With PBEsol on r2SCAN+rVV10 geometries, we obtain for an unsupported (100) nanosheet comprising 6 cationic layers of m-HfO2 (P21/c) (at +3% biaxial strain, bare) (remark: not checked against measurements) a γ_surf (mean of both faces, relative to the equally strained crystal) of 1.70 J m⁻², a total energy referenced to the zero-strain bulk monoclinic phase (space group P21/c) of 580.5 meV per cation, an energy of the equally strained parent crystal relative to the unstrained bulk monoclinic (P21/c) phase of 70.8 meV per cation and an abs(E_vac(top face) − E_vac(bottom face)) of 0.00 eV.